Computed values

crystal; symmetry; functional; result
Ni4RuZn5; Pmmm; r²SCAN; calculated energy band gap 0.00 eV
Zr3Zn11; Immm; r²SCAN; bulk modulus B 113 GPa
Ba2CaS3; Immm; r2SCAN+rVV10; "shear elastic modulus 29.4 GPa; Young modulus 73.7 GPa; Poisson's ratio 0.25; ρ 3.87 g/cm3; hydrostatic bulk modulus 49.7 GPa; universal anisotropy index A^U 0.71"
NaNb3Cl8; R-3m; r²SCAN; average volume per atom 23.6 Å³/atom
Cu4PdS4; I-42m; r²SCAN; DOS at EF 0.65 per eV per atom
CaPtAuAl5; Imm2; r²SCAN; ΔEf -0.69 eV atom⁻¹
Ta5Ni4As4; I4/m; r²SCAN; "L* 77; CIE 1976 a* coordinate 0.00; b* coordinate in CIELAB colour space 2; CIELAB chroma C* 2"
La6MnBr10; P-1; r2SCAN+rVV10; average volume per atom 32.9 Å³/atom